Simulation summary

* amorphous InGaZnO4, Zn atom (bonded to 4 O; 3.96 Å from the defect) at an O vacancy holding one H (charge +1; as H on metal; the missing O was bonded to 1 In, 1 Ga and 1 Zn; nearest metals Ga at 2.0 Å, Zn at 2.0 Å, In at 2.5 Å, Zn at 3.2 Å and In at 3.4 Å): r²SCAN (remark: not checked against measurements; a learned potential made the glass; without the cell's charged background, about 0.2 eV higher per unit of positive charge; with the core hole its sign may differ) ΔEB(Zn 1s, initial state) with respect to the pristine-film Zn average 0.37 eV, defect-induced initial-state shift in the Zn 1s binding energy of the same atom 0.10 eV
* amorphous phase of In-Ga-Zn-O with 2:1:3 cation stoichiometry, Zn atom (bonded to 4 O; to 5 O without the defect; 2.30 Å from the defect) at interstitial H (charge -1; as a hydroxyl; nearest metals Zn at 2.3 Å, Zn at 2.4 Å, Zn at 2.5 Å, In at 2.5 Å and Zn at 2.7 Å): r²SCAN (remark: not checked against measurements; a learned potential made the glass; it may ionize in a larger cell; metals trap two of the electrons, and in HSE06 such forms are almost never as stable as charge +1; includes a lasting rearrangement of the glass; without the cell's charged background, about 0.2 eV higher per unit of positive charge; with the core hole its sign may differ) ΔEB(Zn 1s, initial state) with respect to the pristine-film Zn average -0.04 eV, defect-induced initial-state shift in the Zn 1s binding energy of the same atom 0.21 eV
* amorphous Ga-Zn oxide (Ga:Zn = 1:5), Zn atom (with a share of the trapped electrons; neighbours O at 1.91, 2.05 and 2.37 Å; nearest metal Zn at 2.50 Å; 2.4 Å from the defect) at interstitial H (charge -1; as a hydroxyl; nearest metals Zn at 2.3 Å, Zn at 2.4 Å, Ga at 2.5 Å, Zn at 2.5 Å and Zn at 2.6 Å): r²SCAN (remark: not checked against measurements; a learned potential made the glass; it may ionize in a larger cell; metals trap two of the electrons, and in HSE06 such forms are almost never as stable as charge +1; includes a lasting rearrangement of the glass; without the cell's charged background, about 0.2 eV higher per unit of positive charge; with the core hole its sign may differ) ΔEB(Zn 1s, initial state) with respect to the pristine-film Zn average 0.55 eV, defect-induced initial-state shift in the Zn 1s binding energy of the same atom 0.64 eV
* amorphous In-Ga-Zn oxide (In:Ga:Zn = 3:1:1), Zn atom (bonded to 4 O; 3.09 Å from the defect) at interstitial H (charge -1; as a hydroxyl; nearest metals In at 2.5 Å, Zn at 2.7 Å, In at 2.7 Å, In at 2.8 Å and Zn at 3.1 Å): r²SCAN (remark: not checked against measurements; a learned potential made the glass; it may ionize in a larger cell; metals trap two of the electrons, and in HSE06 such forms are almost never as stable as charge +1; without the cell's charged background, about 0.2 eV higher per unit of positive charge; with the core hole its sign may differ) ΔEB(Zn 1s, initial state) with respect to the pristine-film Zn average -0.01 eV, defect-induced initial-state shift in the Zn 1s binding energy of the same atom 0.06 eV
* amorphous phase of In-Ga-Zn-O with 5:1:3 cation stoichiometry, Zn atom (bonded to 4 O; 2.94 Å from the defect) at interstitial H (charge -1; as H on metal; nearest metals Zn at 1.7 Å, Ga at 1.7 Å, Zn at 2.8 Å, Zn at 2.9 Å and Ga at 3.1 Å): r²SCAN (remark: not checked against measurements; a learned potential made the glass; usually not the lowest form at this charge; includes a lasting rearrangement of the glass; without the cell's charged background, about 0.2 eV higher per unit of positive charge; with the core hole its sign may differ) ΔEB(Zn 1s, initial state) with respect to the pristine-film Zn average -0.32 eV, defect-induced initial-state shift in the Zn 1s binding energy of the same atom 0.08 eV
* amorphous phase of In-Ga-Zn-O with 1:3:6 cation stoichiometry, Zn atom (bonded to 4 O; 3.31 Å from the defect) at an O vacancy (charge 0; the missing O was bonded to 2 Ga and 2 Zn; nearest metals Ga at 1.4 Å, Ga at 1.6 Å, Zn at 2.1 Å, Zn at 2.5 Å and Zn at 3.3 Å): r²SCAN (remark: not checked against measurements; a learned potential made the glass; with the core hole its sign may differ) ΔEB(Zn 1s, initial state) with respect to the pristine-film Zn average -0.13 eV, defect-induced initial-state shift in the Zn 1s binding energy of the same atom -0.10 eV
* amorphous phase of In-Ga-Zn-O with 1:1:4 cation stoichiometry, Zn atom (bonded to 4 O; 3.73 Å from the defect) (the higher in shift of 2 such) at an O vacancy holding one H (charge +1; as H on metal; the missing O was bonded to 4 Zn; nearest metals Zn at 2.0 Å, Zn at 2.0 Å, Zn at 2.0 Å, Zn at 3.0 Å and Zn at 3.4 Å): r²SCAN (remark: not checked against measurements; a learned potential made the glass; without the cell's charged background, about 0.2 eV higher per unit of positive charge; with the core hole its sign may differ) ΔEB(Zn 1s, initial state) with respect to the pristine-film Zn average -0.07 eV, defect-induced initial-state shift in the Zn 1s binding energy of the same atom 0.03 eV
* amorphous indium zinc oxide with an atomic In:Zn ratio of 1:3, Zn atom (bonded to 4 O; 4.00 Å from the defect) at an O vacancy holding two H (charge 0; as two H on metals; the missing O was bonded to 2 In and 2 Zn; nearest metals Zn at 1.9 Å, Zn at 2.3 Å, In at 2.4 Å, In at 2.6 Å and Zn at 2.7 Å): r²SCAN (remark: not checked against measurements; a learned potential made the glass; includes a lasting rearrangement of the glass; with the core hole its sign may differ) ΔEB(Zn 1s, initial state) with respect to the pristine-film Zn average 0.17 eV, defect-induced initial-state shift in the Zn 1s binding energy of the same atom 0.08 eV
* amorphous phase of In-Ga-Zn-O with 5:1:6 cation stoichiometry, Zn atom (bonded to 4 O; 3.80 Å from the defect) at interstitial H (charge -1; as H on metal; nearest metals Zn at 1.7 Å, Zn at 1.8 Å, In at 2.6 Å, In at 2.9 Å and Ga at 3.0 Å): r²SCAN (remark: not checked against measurements; a learned potential made the glass; usually not the lowest form at this charge; without the cell's charged background, about 0.2 eV higher per unit of positive charge; with the core hole its sign may differ) ΔEB(Zn 1s, initial state) with respect to the pristine-film Zn average 0.05 eV, defect-induced initial-state shift in the Zn 1s binding energy of the same atom 0.14 eV
* amorphous indium zinc oxide with an atomic In:Zn ratio of 1:2, Zn atom (neighbours O at 1.88, 1.98 and 2.01 Å; H at 1.68 Å; nearest metal Zn at 2.88 Å; 1.68 Å from the defect) at an O vacancy holding two H (charge 0; as two H on metals; the missing O was bonded to 4 In; nearest metals In at 2.3 Å, In at 2.6 Å, In at 2.6 Å, In at 2.8 Å and Zn at 3.0 Å): r²SCAN (remark: not checked against measurements; a learned potential made the glass; with the core hole its sign may differ) ΔEB(Zn 1s, initial state) with respect to the pristine-film Zn average 0.33 eV, defect-induced initial-state shift in the Zn 1s binding energy of the same atom 0.03 eV
* amorphous phase of In-Ga-Zn-O with 2:1:2 cation stoichiometry, Zn atom (bonded to 4 O; 3.64 Å from the defect) at interstitial H (charge +1; as a hydroxyl; nearest metals Ga at 2.4 Å, In at 2.4 Å, In at 2.7 Å, Zn at 2.8 Å and Zn at 3.0 Å): r²SCAN (remark: not checked against measurements; a learned potential made the glass; without the cell's charged background, about 0.2 eV higher per unit of positive charge; with the core hole its sign may differ) ΔEB(Zn 1s, initial state) with respect to the pristine-film Zn average 0.12 eV, defect-induced initial-state shift in the Zn 1s binding energy of the same atom 0.01 eV
* amorphous phase of In-Ga-Zn-O with 4:2:3 cation stoichiometry, Zn atom (bonded to 4 O; 3.90 Å from the defect) at an O vacancy (charge 0; the missing O was bonded to 3 In and 1 Zn; nearest metals In at 1.8 Å, Zn at 1.8 Å, In at 2.5 Å, In at 3.1 Å and Zn at 3.6 Å): r²SCAN (remark: not checked against measurements; a learned potential made the glass; with the core hole its sign may differ) ΔEB(Zn 1s, initial state) with respect to the pristine-film Zn average 0.20 eV, defect-induced initial-state shift in the Zn 1s binding energy of the same atom 0.08 eV
* amorphous phase of In-Ga-Zn-O with 1:1:2 cation stoichiometry, Zn atom (neighbours O at 1.97, 1.98 and 2.17 Å; H at 1.53 Å; nearest metal Zn at 2.83 Å; 1.53 Å from the defect) at interstitial H (charge -1; as H on metal; nearest metals Zn at 1.5 Å, In at 2.0 Å, In at 3.3 Å, Zn at 3.6 Å and In at 3.7 Å): r²SCAN (remark: not checked against measurements; a learned potential made the glass; usually not the lowest form at this charge; includes a lasting rearrangement of the glass; without the cell's charged background, about 0.2 eV higher per unit of positive charge; with the core hole its sign may differ) ΔEB(Zn 1s, initial state) with respect to the pristine-film Zn average 0.81 eV, defect-induced initial-state shift in the Zn 1s binding energy of the same atom 0.24 eV
* amorphous indium zinc oxide with an atomic In:Zn ratio of 1:5, Zn atom (bonded to 4 O; 3.62 Å from the defect) at an O vacancy holding one H (charge +1; as H on metal; the missing O was bonded to 1 In and 4 Zn; nearest metals Zn at 1.8 Å, Zn at 2.2 Å, In at 2.2 Å, Zn at 2.6 Å and Zn at 2.7 Å): r²SCAN (remark: not checked against measurements; a learned potential made the glass; without the cell's charged background, about 0.2 eV higher per unit of positive charge; with the core hole its sign may differ) ΔEB(Zn 1s, initial state) with respect to the pristine-film Zn average -0.09 eV, defect-induced initial-state shift in the Zn 1s binding energy of the same atom -0.14 eV
* amorphous indium zinc oxide with an atomic In:Zn ratio of 1:1, Zn atom (bonded to 4 O; 3.55 Å from the defect) at interstitial H (charge +1; as a hydroxyl; nearest metals Zn at 2.4 Å, In at 2.5 Å, Zn at 2.6 Å, In at 2.6 Å and In at 2.7 Å): r²SCAN (remark: not checked against measurements; a learned potential made the glass; without the cell's charged background, about 0.2 eV higher per unit of positive charge; with the core hole its sign may differ) ΔEB(Zn 1s, initial state) with respect to the pristine-film Zn average -0.03 eV, defect-induced initial-state shift in the Zn 1s binding energy of the same atom -0.09 eV
* amorphous phase of In-Ga-Zn-O with 2:2:1 cation stoichiometry, Zn atom (neighbours O at 1.95, 1.97, 1.97 and 2.02 Å; nearest metal Ga at 2.94 Å), quenched structure 7, no defects: r²SCAN (remark: not checked against measurements; a learned potential made the glass) ΔEB(Zn 1s, initial state) with respect to the pristine-film Zn average -0.04 eV
* amorphous gallium zinc oxide with an atomic Ga:Zn ratio of 1:2, Zn atom (bonded to 4 O; 2.94 Å from the defect) at an O vacancy holding one H (charge -1; as H on metal; the missing O was bonded to 1 Ga and 3 Zn; nearest metals Zn at 1.5 Å, Zn at 1.6 Å, Zn at 1.8 Å, Zn at 2.0 Å and Zn at 3.3 Å): r²SCAN (remark: not checked against measurements; a learned potential made the glass; metals trap two of the electrons, and in HSE06 such forms are almost never as stable as charge +1; without the cell's charged background, about 0.2 eV higher per unit of positive charge; with the core hole its sign may differ) ΔEB(Zn 1s, initial state) with respect to the pristine-film Zn average 0.10 eV, defect-induced initial-state shift in the Zn 1s binding energy of the same atom 0.24 eV
* amorphous In-Ga-Zn oxide (In:Ga:Zn = 3:2:1), Zn atom (bonded to 4 O; 3.99 Å from the defect) at an O vacancy holding two H (charge 0; as two H on metals; the missing O was bonded to 2 In and 1 Zn; nearest metals In at 2.0 Å, Zn at 2.3 Å, In at 2.4 Å, Ga at 2.8 Å and Ga at 3.4 Å): r²SCAN (remark: not checked against measurements; a learned potential made the glass; with the core hole its sign may differ) ΔEB(Zn 1s, initial state) with respect to the pristine-film Zn average 0.61 eV, defect-induced initial-state shift in the Zn 1s binding energy of the same atom 0.10 eV
* amorphous In-Ga-Zn oxide (In:Ga:Zn = 2:1:1), Zn atom (bonded to 5 O; 3.12 Å from the defect) at an O vacancy (charge +2; the missing O was bonded to 2 In and 2 Ga; nearest metals In at 2.2 Å, In at 2.5 Å, Ga at 2.5 Å, Ga at 2.6 Å and In at 3.0 Å): r²SCAN (remark: not checked against measurements; a learned potential made the glass; includes a lasting rearrangement of the glass; without the cell's charged background, about 0.2 eV higher per unit of positive charge; with the core hole its sign may differ) ΔEB(Zn 1s, initial state) with respect to the pristine-film Zn average 0.03 eV, defect-induced initial-state shift in the Zn 1s binding energy of the same atom 0.00 eV